Calculated properties

At the DFT-HSE06 level, Mg4ZnS5 in I4/m shows a calculated VBM–CBM gap of 2.90 eV.
At the DFT-HSE06 level, Cs2AlCl5 in P4/mmm shows a calculated VBM–CBM gap of 5.29 eV.
At the HSE06+D3(BJ) level, ZnN<sub>6</sub> in No. 14 (+1% (100) biaxial strain) shows a calculated VBM–CBM gap of 4.91 eV.
At the DFT (LDA) level, Hf<sub>3</sub>ZrO<sub>8</sub> in No. 115 (-2.25% (100) biaxial strain, out-of-plane dimension fixed) shows a calculated VBM–CBM gap of 4.13 eV.
According to mBJ, HfOS in P4/nmm has a calculated VBM–CBM gap of 2.12 eV.
At the DFT (LDA) level, Ca<sub>2</sub>InCuP<sub>2</sub> in No. 187 shows a calculated VBM–CBM gap of 0.00 eV.
According to DFT (LDA), CdBeSe<sub>2</sub> in No. 122 has a calculated VBM–CBM gap of 1.79 eV.
According to evGW0@r2SCAN, CdPb2S3 in Immm has a calculated VBM–CBM gap of 1.28 eV.
At the DFT (LDA) level, Cs<sub>2</sub>H<sub>2</sub>TeSe in No. 1 shows a calculated VBM–CBM gap of 2.27 eV.
According to GW (G0W0@r2SCAN), BSe in R3m (on the lattice of BS) has a calculated VBM–CBM gap of 2.36 eV.
At the LDA (VWN) level, AgCuIn<sub>4</sub> in No. 123 shows a calculated VBM–CBM gap of 0.00 eV.
According to HISS, Na<sub>2</sub>MgSnSe<sub>4</sub> in No. 82 (at p = 2 GPa) has a calculated VBM–CBM gap of 2.99 eV.
According to r2SCAN+rVV10, marcasite-type NiSe2 in Pnnm has a calculated VBM–CBM gap of 0.00 eV.
According to DFT (LDA), W<sub>7</sub>Ir in No. 12 has a calculated VBM–CBM gap of 0.00 eV.
At the DFT-HSE06 level, V<sub>5</sub>Ge in No. 65 (at p = 15 GPa) shows a calculated VBM–CBM gap of 0.00 eV.
According to HSE06+D3, BeZnAt<sub>4</sub> in No. 5 has a calculated VBM–CBM gap of 3.47 eV.
At the DFT-HSE06 level, MoIr4Al5 in P4/mmm shows a calculated VBM–CBM gap of 0.00 eV.
Experimentally, unstrained BeTe (zinc blende, F-43m) has a band gap of 2.8 eV (300 K, indirect, optical reflection). At the DFT-HSE06 level, B3 beryllium telluride (uniaxially strained by -1.5% along [001]) shows a calculated VBM–CBM gap of 2.53 eV.
According to HISS, EuZn in No. 123 has a calculated VBM–CBM gap of 0.00 eV.
At the HSEsol level, Cs<sub>2</sub>KMoBr<sub>6</sub> in No. 225 shows a calculated VBM–CBM gap of 3.22 eV.
At the DFT-HSE06 level, Li<sub>2</sub>CdSiSe<sub>3</sub>Te in No. 8 shows a calculated VBM–CBM gap of 2.33 eV.
According to DFT-HSE06, AlSnTe<sub>3</sub> in No. 162 has a calculated VBM–CBM gap of 1.03 eV.
According to DFT-r2SCAN, RaSr<sub>2</sub>Se<sub>3</sub> in No. 164 has a calculated VBM–CBM gap of 2.54 eV.
According to rev-vdW-DF2, lithium hexafluorotitanate (Li<sub>2</sub>TiF<sub>6</sub>) in No. 162 has a calculated VBM–CBM gap of 4.58 eV.